Calculated properties

| crystal | system | method | result |
|---|---|---|---|
| Mo_Ni in δ-Ni2Si(100) (Ni-terminated, 3.8 Å below the surface) | indices refer to a cell with b < a < c | rev-vdW-DF2 | height of Mo above the clean surface's top atoms -3.42 Å; displacement of Mo from the lattice site 0.37 Å; distance from Mo to the nearest Si 2.41 Å; distance from Mo to the nearest Ni 2.60 Å; Bader charge of Mo 0.26 e; largest displacement of a host atom 0.43 Å |
| PtSi(011) slab with one Mo atom substituted at the Pt site 4.0 Å below its Si-terminated surface | indices refer to a cell with b < a < c | rev-vdW-DF2 | height of Mo above the clean surface's top atoms -3.84 Å; displacement of Mo from the lattice site 0.19 Å; distance from Mo to the nearest Si 2.43 Å; distance from Mo to the nearest Pt 2.90 Å; Bader charge of Mo 0.25 e; largest displacement of a host atom 0.18 Å |
| molybdenum incorporated at one Si lattice site 1.4 Å beneath the NiSi2(111) surface (Si-terminated) | - | rev-vdW-DF2 | height of Mo above the clean surface's top atoms -1.43 Å; displacement of Mo from the lattice site 0.01 Å; distance from Mo to the nearest Ni 2.40 Å; distance from Mo to the nearest Si 2.61 Å; Bader charge of Mo 0.54 e; largest displacement of a host atom 0.16 Å |
| Mo in place of one Al atom 4.7 Å below the Al(111) surface | - | rev-vdW-DF2 | height of Mo above the clean surface's top atoms -4.81 Å; displacement of Mo from the lattice site 0.11 Å; distance from Mo to the nearest Al 2.78 Å; Bader charge of Mo -1.30 e; largest displacement of a host atom 0.16 Å |
| substitutional Mo on one Al site 2.3 Å below the Al-terminated θ-CuAl2(001) surface | - | rev-vdW-DF2 | height of Mo above the clean surface's top atoms -2.35 Å; displacement of Mo from the lattice site 0.21 Å; distance from Mo to the nearest Al 2.60 Å; distance from Mo to the nearest Cu 2.66 Å; Bader charge of Mo -0.65 e; largest displacement of a host atom 0.39 Å |
| Mo substituting for one Si atom in the top layer of the Co/Si-terminated CoSi(100) surface | - | rev-vdW-DF2 | height of Mo above the clean surface's top atoms 0.16 Å; displacement of Mo from the lattice site 0.21 Å; distance from Mo to the nearest Co 2.37 Å; distance from Mo to the nearest Si 2.67 Å; Bader charge of Mo 0.54 e; largest displacement of a host atom 0.09 Å |
| molybdenum incorporated at one Al lattice site 2.8 Å beneath the RuAl(100) surface (Al-terminated) | - | rev-vdW-DF2 | height of Mo above the clean surface's top atoms -2.91 Å; displacement of Mo from the lattice site 0.09 Å; distance from Mo to the nearest Ru 2.54 Å; distance from Mo to the nearest Al 2.90 Å; Bader charge of Mo 0.77 e; largest displacement of a host atom 0.05 Å |
| Si-terminated ZrSi2(021) slab with one Mo atom substituted for Si in its uppermost atomic plane | axes c < a < b | rev-vdW-DF2 | height of Mo above the clean surface's top atoms 0.14 Å; displacement of Mo from the lattice site 0.15 Å; distance from Mo to the nearest Si 2.43 Å; distance from Mo to the nearest Zr 2.82 Å; Bader charge of Mo -0.52 e; largest displacement of a host atom 0.08 Å |
| single Mo dopant replacing a host atom 3.6 Å under the Cu(100) surface | - | rev-vdW-DF2 | height of Mo above the clean surface's top atoms -3.56 Å; displacement of Mo from the lattice site 0.00 Å; distance from Mo to the nearest Cu 2.57 Å; Bader charge of Mo 0.48 e; largest displacement of a host atom 0.10 Å |